Calculated properties

Compound, Symmetry, Case, Theory, Cleavage energy [J/m2]
PbZnSeTe, #156, "two-dimensional structure, N = 3 layers", r2SCAN+D3(BJ), 0.37
Ga2SeS, #31, "two-dimensional structure, 1L", rVV10, 0.31
PbAt2, #166, "two-dimensional structure, 1L", r2SCAN+rVV10+SOC, 0.23
TaSe2H, #160, "two-dimensional structure, 1L", LDA, 0.20
CoTeI, Pmmn, "sheet, 3 layers", r2SCAN+rVV10, 0.32
BiSF, #62, "two-dimensional structure, N = 3 layers", MACE-MPA-0+D3(BJ) (machine-learned potential), 0.91
AsP, #166, "two-dimensional structure, 1L", BEEF-vdW, 0.12
GaSe, #12, "two-dimensional structure, N = 2 layers", rev-vdW-DF2, 0.27